First-principles data

When the reaction Cl* + H* → HCl(g) (recombinative desorption) at an adatom and the nearest rest atom (Ge-Cl and Ge-H) on otherwise clean Si(111)-2x2 adatom structure (surface supercell of 1.54 nm²) is calculated with transition-state theory on RPBE//r2SCAN+rVV10 (remark: r2SCAN+rVV10 missed its lab check on barriers), the log10 k (k in s⁻¹) at 400 °C is 0.5, the log10 k (k in s⁻¹) at 600 °C is 3.4, the log10 k (k in s⁻¹) at 800 °C is 5.3 and the log10 k (k in s⁻¹) at 1000 °C is 6.6.
When the reaction O-Hf(OMe)3* + H2O + H2O → O-Hf(OH)(OMe)2* + MeOH + H2O (co-reactant's ligand exchange; following O-H* + Hf(OMe)4 → O-Hf(OMe)3* + MeOH; the grafted Hf is bonded to one O and one OH of the surface) on α-cristobalite SiO$_{2}$(101) surface with a single-silanol density of 4.9 nm⁻² (surface supercell of 1.63 nm²) is calculated with transition-state theory on r2SCAN+rVV10 (remark: this method missed its lab check on barriers; a lower path may exist; the products lie above the transition state), the log10 of the rate coefficient in s⁻¹ for crossing the barrier out of the adsorbed state at 100 °C is 7.5, the log10 of the rate coefficient in s⁻¹ for crossing the barrier out of the adsorbed state at 200 °C is 8.6, the log10 of the rate coefficient in s⁻¹ for crossing the barrier out of the adsorbed state at 300 °C is 9.4 and the log10 of the rate coefficient in s⁻¹ for crossing the barrier out of the adsorbed state at 400 °C is 9.9.
When the reaction O-H* + GaMe3 → O-GaMe2* + CH4 (first ligand exchange) on Si(100)-(2×1) with one OH and one H per dimer, all OH on the same side of the dimer row (surface supercell of 1.18 nm²) is calculated with transition-state theory on HSE06-D3(BJ)//r2SCAN+rVV10 (remark: r2SCAN+rVV10 missed its lab check on barriers), the log10 of the rate coefficient in s⁻¹ for crossing the barrier out of the adsorbed state at 300 °C is 6.0 and the log10 of the rate coefficient in s⁻¹ for crossing the barrier out of the adsorbed state at 400 °C is 7.1.